[PBE with spin-orbit coupling, by independent particles and with the shift to HSE06's gap, at long wavelengths] Cs3Ag3Bi2 (R-3m), gap: HSE06, wavelength: 589, thickness: 500: static refractive index (independent-particle approximation with spin-orbit coupling) = 3.00, long-wavelength birefringence in the independent-particle approximation with spin-orbit coupling = 0.112
[PBE with spin-orbit coupling, by independent particles and with the shift to HSE06's gap, at long wavelengths] MgInGaTe4 (I-4), gap: HSE06, wavelength: 589, thickness: 500: static refractive index (independent-particle approximation with spin-orbit coupling) = 2.82, long-wavelength birefringence in the independent-particle approximation with spin-orbit coupling = 0.013
[PBE with spin-orbit coupling, by independent particles and with the shift to HSE06's gap, at long wavelengths] KY2CuS4 (Cmcm), gap: HSE06, wavelength: 589, thickness: 500: static refractive index (independent-particle approximation with spin-orbit coupling) = 2.45, long-wavelength birefringence in the independent-particle approximation with spin-orbit coupling = 0.137
[r2SCAN with spin-orbit coupling, by independent particles and with the shift to HSE06's gap, at long wavelengths] KCuTe (P6_3/mmc), gap: HSE06, wavelength: 589, thickness: 500: static refractive index (independent-particle approximation with spin-orbit coupling) = 2.48, long-wavelength birefringence in the independent-particle approximation with spin-orbit coupling = 0.560